Formula; Symmetry; Functional; Remark; Formation energy [eV per atom]
C5 Nb1 Ta4; R-3m; r2SCAN+rVV10; doubtful: it includes the strain energy of another functional's geometry; -0.71
SnMoTe4; P2/m; SCAN; doubtful: it includes the strain energy of another functional's geometry; -0.03